Q: What does optB88-vdW//rev-vdW-DF2 give for *CH2NCH → *CHNCH + *H over Pt(111) (remark: the same calculation in rev-vdW-DF2 missed its lab check)?
A: The energy barrier for the surface reaction from the adsorbed initial state is 0.83 eV.

Q: What does r2SCAN+rVV10//rev-vdW-DF2 give for the reaction Ir(C2H4)2(acac)* → Ir(CH3C(O)CC(CH3)O)(C2H4)2* + H* on Ir(211) precovered with 4.4 Al per nm² (1.82 nm² cell, acac: acetylacetonate) (remark: the same calculation in rev-vdW-DF2 missed its lab check on clean surfaces' barriers; an adsorbed state may be short-lived; the barrier may be far too high, as the path may not begin at the reactant's lowest pose)?
A: The energy barrier for the surface reaction from the adsorbed initial state is 0.68 eV.

Q: What does rev-vdW-DF2 give for the reaction H2* → 2 H* on Ru/Si-terminated CsCl-type RuSi(110) precovered with 8.2 Cl per nm² (A = 0.97 nm²) (remark: this method missed its lab check on clean surfaces' barriers; the layer rearranges into a higher form than its reference, and a lower one may exist; the layer has a lower arrangement that the search missed; the surface itself rearranges; the search may have missed a lower arrangement of the layer)?
A: The energy barrier for the surface reaction from the adsorbed initial state is 0.79 eV.

Task: estimate the r2SCAN+rVV10//rev-vdW-DF2 result for Si2H6(ads) → SiH3SiH2(ads) + H(ads) on TaSi2(10-12) (Si termination, Br precoverage 7.9 nm⁻²) (A = 1.53 nm²) (remark: the same calculation in rev-vdW-DF2 missed its lab check on clean surfaces' barriers; the surface itself rearranges; it may split as it lands; the layer has a lower arrangement that the search missed; the saddle has no imaginary mode on a rigid slab; the layer rearranges into a higher form than its reference, and a lower one may exist; may include a further rebuilding of the surface; DFT didn't follow the whole path).
Answer: energy barrier for the surface reaction from the adsorbed initial state 1.01 eV

Task: estimate the rev-vdW-DF2 result for CHOH* → CH* + OH* on Rh(100) (remark: this method missed its lab check).
Answer: energy barrier for the surface reaction from the adsorbed initial state 0.44 eV

Task: estimate the r2SCAN+rVV10//rev-vdW-DF2 result for the SiH2I2* → SiH2I* + I* elementary reaction on Si-terminated MnP-type RhSi ((011) facet, axes b < a < c) with an F precoverage of 10.1 per nm² (A = 1.58 nm²) (remark: the same calculation in rev-vdW-DF2 missed its lab check on clean surfaces' barriers; the surface itself rearranges; the layer rearranges into a lower form than its reference; the layer has a lower arrangement that the search missed; the barrier may be too high, as the path starts above the reactants' lowest state; counts from the reactant's rearranged layer; the top may be too high, as its layer is in a higher form than the reactant's; may include a further rebuilding of the surface).
Answer: energy barrier for the surface reaction from the adsorbed initial state 3.42 eV

Task: estimate the rev-vdW-DF2 result for the reaction SiH3N(CH3)2* → N(CH3)2* + SiH3* on Si-terminated tetragonal WSi2(112) precovered with 4.0 N(CH3)2 per nm² (1.24 nm² cell) (remark: this method missed its lab check on clean surfaces' barriers; only an estimate, as no saddle converged).
Answer: energy barrier for the surface reaction from the adsorbed initial state 1.72 eV and Ea,app (from the gas-phase reactant) 1.34 eV

Task: estimate the optB88-vdW//rev-vdW-DF2 result for the splitting of surface-bound SiH3N(CH3)2 into surface-bound SiH2N(CH3)2 and H on the Co/Si-terminated (100) face of CoSi already carrying 3.4 N(CH3)2 adsorbates per square nanometer (A = 1.17 nm²) (remark: the same calculation in rev-vdW-DF2 missed its lab check on clean surfaces' barriers; the layer rearranges into a higher form than its reference, and a lower one may exist; it may split as it lands).
Answer: energy barrier for the surface reaction from the adsorbed initial state 0.08 eV

Task: estimate the rev-vdW-DF2 result for *RuOF4 → *RuF4 + *O on Ru(0001) predosed with hydrogen to 11.8 atoms nm⁻² (A = 1.02 nm²) (remark: this method missed its lab check on clean surfaces' barriers).
Answer: energy barrier for the surface reaction from the adsorbed initial state 0.36 eV, Ea,app (from the gas-phase reactant) -2.69 eV and change in transition-state energy from the clean surface, with both energies relative to the gas 1.86 eV

Task: estimate the r2SCAN+rVV10//rev-vdW-DF2 result for the dissociation of adsorbed Al(C2H5)F into adsorbed AlF and C2H5 on the Al-terminated NiAl(100) surface (remark: the same calculation in rev-vdW-DF2 missed its lab check).
Answer: energy barrier for the surface reaction from the adsorbed initial state 0.58 eV

Q: What does r2SCAN+rVV10//rev-vdW-DF2 give for the reaction Ta((CH3)3CN)(N(CH3)2)(NH2)* → Ta((CH3)3CN)(HN(CH3)2)(NH)* on N-terminated ε-TaN(10-11) (remark: the same calculation in rev-vdW-DF2 missed its lab check)?
A: The energy barrier for the surface reaction from the adsorbed initial state is 1.62 eV.

Q: What does optB88-vdW//rev-vdW-DF2 give for the reaction Si2Cl6* → 2 SiCl3* on Si-terminated CoSi2(111) precovered with 5.4 Co per nm² (1.12 nm² cell) (remark: the same calculation in rev-vdW-DF2 missed its lab check on clean surfaces' barriers; the path may rise further; only an estimate, as no saddle converged)?
A: The energy barrier for the surface reaction from the adsorbed initial state is 0.10 eV and the Ea,app (from the gas-phase reactant) is -1.13 eV.